Calculations on ZnS in P3m1 (biaxially strained by -1% in the (10-10) plane) with DD-r2SCANH (remark: doubtful: the k-mesh, or the interpolation on it, may be too coarse) yield a computed band gap of 3.87 eV. Experimentally, unstrained ZnS (cubic, F-43m) has a band gap of 3.68 eV (298 K). With PET-OMat-S (machine-learned potential), we obtain for Ti4Ru3Ag in Pmmm a shear modulus (Hill average) of 56.01 GPa, a Young's modulus (Hill average) of 152.0 GPa, a Poisson's ratio (Hill average) of 0.357, a longitudinal speed of sound in a polycrystal of 5.536 km/s, a transverse speed of sound in a polycrystal of 2.612 km/s and an elastic Debye temperature of 353.0 K. Calculations on Cd2MgSTe2 in I-4m2 with DFT (LDA) yield a computed band gap of 0.89 eV. With DFT-r2SCAN, we obtain for NaRhF6 in R-3 a volume of 14.0 Å³ per atom. Calculations on Zn4SiGe3N8 in P1 with DFT-PBEsol yield a longitudinal speed of sound in a polycrystal of 7.457 km/s, a transverse speed of sound in a polycrystal of 4.199 km/s and an elastic Debye temperature of 624.6 K. Calculations on SnPbGe4 in Imm2 (strained +2.25% in shear between [010] and [100]) with DFT-r2SCAN (remark: without LO-TO splitting) yield a highest zone-center phonon of 271 cm⁻¹. With DFT-PBEsol, we obtain for ScGe in P2_1/m a volume of 18.6 Å³ per atom. Calculations on Rb3WO3F3 in R3 with r2SCAN+D3(BJ) yield an electron effective mass of 2.74 electron masses. Calculations on Mg2SnSiAs4 in I-4 with DFT-r2SCAN yield a lowest optical phonon at the zone centre (negative if imaginary) of 75.74 cm⁻¹, a mean lattice thermal conductivity at 300 K of 14.12 W/(m K), a lattice thermal conductivity across the c axis at 300 K of 14.19 W/(m K) and a mean lattice thermal conductivity at 300 K with a single isotope of each element of 14.43 W/(m K). Calculations on rhombohedral BaTiO3 in R3m (at 15 GPa) with DFT-HSE06 yield a computed smallest direct gap of 3.414 eV. When BaTiO3 (tetragonal, P4mm) at ambient pressure is measured, the smallest direct gap is 3.13 eV (single crystal, 298 K, from k^2 extrapolation, optical absorption edge). With DFT-PBEsol, we obtain for Hf2N2Se in Immm a computed smallest direct gap of 1.843 eV. Calculations on MgTaPt6 in Cmmm with EAM (force field) yield a transverse speed of sound in a polycrystal of 1.303 km/s and an elastic Debye temperature of 175.5 K. Calculations on LaAlF6 in R-3 with SevenNet-l3i5 (machine-learned potential) yield a shear modulus (Hill average) of 13.21 GPa, a Young's modulus (Hill average) of 28.23 GPa, an elastic constant C11 of 29.12 GPa, an elastic constant C12 of -10.67 GPa, an elastic constant C13 of 9.02 GPa and an elastic constant C33 of 40.12 GPa. With MACE-MPA-0 (machine-learned potential), we obtain for SrPdAuSi2 in I-4m2 (+2.4% uniaxial strain along [110]) a lowest optical phonon at the zone centre (negative if imaginary) of 46.93 cm⁻¹. Calculations on Au2AgIn in I-4m2 with BLYP yield a density of states within about 0.2 eV of the Fermi level of 0.288 states/eV per atom and a mean Fermi velocity of 10.98 10⁵ m/s. Calculations on Nb4Se7S in R3m with r2SCAN+D3(BJ)-ATM yield a volume of 22.1 Å³ per atom. With DFT-HSE06, we obtain for Cd4S2SeTe in C2/m a computed band gap of 0.00 eV. Calculations on SnPb2SiO8 in C2/m with DFT-HSE06 yield a computed smallest direct gap of 1.580 eV and a hole mass (harmonic mean over directions) of 1.709 m_e. Calculations on Y2LuFeO in P4/mmm (pressurized to 15 GPa) with MACE-MPA-0 (machine-learned potential) (remark: without LO-TO splitting) yield a highest zone-center phonon of 413 cm⁻¹. With DFT-r2SCAN, we obtain for BaCuZnAs2 in I-4m2 a phonon-limited resistivity at 300 K of 41.4 μΩ cm. With DFT-r2SCAN, we obtain for VMn3 in Pm-3m a density of 8.034 g/cm³, a mean distance to the nearest neighbour of 2.507 Å, a lattice constant a of 3.546 Å and a mean distance from the Mn site to its 12 nearest neighbours of 2.507 Å. Calculations on Pt4Ag6LiAu in I4/mmm with TM (remark: doubtful) yield a density of states within about 0.4 eV of the Fermi level of 0.453 states/eV per atom. Calculations on PdGe2 in Pnnm with DFT-r2SCAN yield a volume of 17.6 Å³ per atom. With DFT-r2SCAN, we obtain for BaCdSn in Imm2 a density of states within about 0.2 eV of the Fermi level of 0.179 states/eV per atom. Calculations on HfPd6In in P4/mmm with r2SCAN+SOC yield a density of states within about 0.2 eV of the Fermi level of 0.307 states/eV per atom. With DFT-HSE06, we obtain for LaCu2InO4 in P-3m1 a computed band gap of 1.61 eV. With DFT-r2SCAN, we obtain for Y2HfNbSi2 in P-4m2 (on the lattice of Y2TaNbSi2) a resistivity times mean free path, ρλ (along c) of 35.88 10⁻¹⁶ Ω m². Calculations on PtCoO2 in R-3m (+3% biaxial strain in the (10-10) plane) with DFT-r2SCAN yield a mean Fermi velocity of 5.898 10⁵ m/s, an energy relative to the unstrained cell of 30.92 meV/atom and a mean in-plane stress, positive in tension of 15.28 GPa. With TASK, we obtain for CuPt-ordered GaP0.5As0.5 in R3m (+1% equibiaxial strain in (0001), other strain components zero) a computed smallest direct gap of 1.965 eV. In experiments on GaP0.5As0.5 (alloy, F-43m), the smallest direct gap is 2.04 eV (polycrystal, 1e+17 carriers per cm³, 300 K, electroreflectance). With r2SCAN+D3(BJ), we obtain for SnCl3Br in Pmn21 (at 3 GPa) (remark: without LO-TO splitting) a highest zone-center phonon of 396 cm⁻¹. Calculations on OsP4 in C2221 with DFT-HSE06 yield a volume of 15.4 Å³ per atom. Calculations on Ti3MoN4 in P-6m2 (same cell size and shape as W3MoN4) with LAK yield a density of states within about 0.2 eV of the Fermi level of 0.601 states/eV per atom.